Calculated properties

crystal	space group	system	theory	remark	result
sulvanite-type copper tantalum telluride	-	Te self-interstitial	r²SCAN+rVV10 with HSE06 band edges	further charges may be stable	transition level above valence band (+1/0) 0.65 eV; transition level below conduction band (+1/0) 1.07 eV
baddeleyite-type hafnium oxide	-	S–Sc defect pair (S(O)–Sc(Hf))	PBE0	S_O–Sc_Hf(+5) may not be converged; a level of S_O–Sc_Hf may be missing	transition level above valence band (+5/+3) 1.69 eV
C-type yttrium oxide	-	N–vacancy defect pair (N(O)–V(O))	r²SCAN	N_O–v_O(+6) has rearranged away from the named sites; N_O–v_O(+6) may not be converged; N_O–v_O(+5) may not be converged	transition level above valence band (+6/+5) -0.53 eV
PdBaS2	Cmcm	Pd self-interstitial	HSE06	further charges may be stable	transition level above valence band (+2/0) 0.47 eV; transition level below conduction band (+2/0) 0.72 eV
Ca3AsCl3	Pm-3m	missing Ca atom	r²SCAN+rVV10 with HSE06 band edges	further charges may be stable	transition level above valence band (-1/-2) 1.51 eV; transition level below conduction band (-1/-2) 1.22 eV
4H-SiC	P63mc	Be on Si's site next to N on C's site	HSE06	-	transition level above valence band (0/-1) 0.49 eV; transition level below conduction band (0/-1) 2.65 eV
Ca2ZnO3	Cmc21	N on O's site, site 4a at 0 0.37 0.05	r²SCAN with HSE06 band edges	-	transition level above valence band (+3/+2) 0.43 eV; transition level below conduction band (+3/+2) 3.64 eV; transition level above valence band (+2/0) 1.41 eV; transition level below conduction band (+2/0) 2.66 eV; transition level above valence band (0/-1) 2.20 eV; transition level below conduction band (0/-1) 1.87 eV
Be2PN3	Cmc21	O-on-N substitution, 8b site (0.16, 0.17, 0.38)	r²SCAN with HSE06 band edges	further charges may be stable	transition level above valence band (+1/-1) 4.93 eV; transition level below conduction band (+1/-1) 1.40 eV
monoclinic gallium oxide	-	F–Fe defect pair (F(O)–Fe(Ga))	r²SCAN	-	transition level above valence band (+2/+1) 0.17 eV; transition level above valence band (+1/0) 2.50 eV
wolframite indium niobate	-	vanadium-on-Nb substitution	HSE06	-	transition level above valence band (+4/+2) 0.62 eV; transition level below conduction band (+4/+2) 4.26 eV; transition level above valence band (+2/0) 1.08 eV; transition level below conduction band (+2/0) 3.80 eV; transition level above valence band (0/-1) 2.88 eV; transition level below conduction band (0/-1) 2.00 eV
I-copper tungsten sulfide	-	missing S atom	HSE06	-	transition level above valence band (+1/0) 0.24 eV; transition level below conduction band (+1/0) 2.09 eV
Ga4SiO8	C2/m	Ga antisite on the Si site	HSE06	further charges may be stable	transition level above valence band (0/-1) 0.77 eV; transition level below conduction band (0/-1) 3.83 eV
Bi3ScO6	R-3	interstitial H	DD-RSH-CAM	-	transition level above valence band (+1/-1) 3.17 eV; transition level below conduction band (+1/-1) 0.89 eV
HZO (HfZrO4)	Pc	Al–Ti defect pair (Al(Zr)–Ti(Hf)), ordered alloy phase	r²SCAN	the host may rearrange around Al_Zr–Ti_Hf(+1); the host may rearrange around Al_Zr–Ti_Hf(+2)	transition level above valence band (+2/+1) -0.20 eV
ZrZnBi2O6	R3	N-on-O substitution, 9b site (0.1, 0.73, 0.28)	r²SCAN with HSE06 band edges	-	transition level above valence band (+1/0) 1.13 eV; transition level below conduction band (+1/0) 3.13 eV; transition level above valence band (0/-1) 1.43 eV; transition level below conduction band (0/-1) 2.83 eV
beta-Si3N4	P63/m	C on N's site next to Hf on Si's site	r²SCAN	some electrons of C_N–Hf_Si(-2) may be the host's own	transition level above valence band (-1/-2) 4.71 eV